First-principles data

monoclinic Ni6OF11 (Cm, No. 8)
functional: r2SCAN+U shifted to the HSE06 gap
long-wavelength refractive index: 1.61
ε_inf: 2.60
real refractive index (589 nm): 1.65
optical anisotropy Δn in the long-wavelength limit: 0.090
birefringence at a wavelength of 589 nm: 0.120
ν_d: 21

BaZn(TeO3)Cl2 (Pnma)
functional: r2SCAN shifted to the HSE06 gap
long-wavelength refractive index: 1.81
ε_inf: 3.29
real refractive index (589 nm): 1.85
optical anisotropy Δn in the long-wavelength limit: 0.021
birefringence at a wavelength of 589 nm: 0.025
ν_d: 35